Computed values

Bi2SSeTe (R3m, rhombohedral), R3m atomic arrangement with 50% mixed pairs / LDA (remark: doubtful: it includes the strain energy of another functional's geometry) / energy per atom referenced to the R3m-ordered phase with 100% unlike pairs 3.961 meV per atom